First-principles data

- (110) surface of silicon with every outermost atom terminated by a single hydrogen atom, etch step (*Si)(*SiH)2Si(OH) + HF(g) → (*Si)(*SiH)SiF(OH) + *SiH2 (HF breaking the Si-Si chain bond), A_cell = 1.25 nm²: HSE06-D3(BJ)//r2SCAN+rVV10 (remark: its k-points omit Γ, so the gap may be too wide) theoretical HOMO–LUMO gap of the thin slab before the step, including surface states 2.50 eV, slab HOMO energy vs. vacuum before the reaction step -5.63 eV, vacuum-referenced lowest unoccupied eigenvalue of the slab prior to the step -3.12 eV, theoretical band gap of the thin slab at the transition state, including surface states 2.48 eV, theoretical gap between the highest occupied and lowest unoccupied levels of the thin slab with adsorbed products, including surface states 2.49 eV
- Si3N4 (amorphous, surface NH2: 4.3 nm⁻², surface NH: 4.3 nm⁻²), etch step (*N)SiF3 + HF(g) + H2O(g) → *NH + H2O(g) + SiF4(g) (HF breaking the last Si-N back bond, with H2O as the proton's relay; once the site has reacted with 2 HF; the site also has a dative bond to *NH2), attack on the 1.72 Å bond of Si, initially 1.61, 1.61 and 1.63 Å from its three F neighbours and 1.72 and 2.15 Å from its two N neighbours, 1.16 nm² slab cell: HSE06-D3(BJ)//r2SCAN+rVV10 (remark: one patch of a glass that a learned potential made; one site of one small amorphous model; the surface is metastable, as it has a lower form) theoretical HOMO–LUMO gap of the thin slab before the step, including surface states 4.64 eV, slab HOMO energy vs. vacuum before the reaction step -5.59 eV, vacuum-referenced lowest unoccupied eigenvalue of the slab prior to the step -0.95 eV
- low-quartz SiO2 (0001) surface covered with geminal silanols at 9.7 OH groups per nm², etch step (*O)SiF3 + COF2(g) → *OCOF + SiF4(g) (COF2 breaking the last Si-O back bond; once the site has reacted with 1 HF), A_cell = 1.44 nm²: HSE06-D3(BJ)//r2SCAN+rVV10 theoretical HOMO–LUMO gap of the thin slab before the step, including surface states 7.45 eV, slab HOMO energy vs. vacuum before the reaction step -9.12 eV, vacuum-referenced lowest unoccupied eigenvalue of the slab prior to the step -1.66 eV, theoretical band gap of the thin slab at the transition state, including surface states 7.30 eV, theoretical electronic gap of the thin product slab (surface states included, no gas-phase products present) 7.43 eV, E_HOMO − E_vac of the slab (after the step, any gaseous product desorbed) -9.10 eV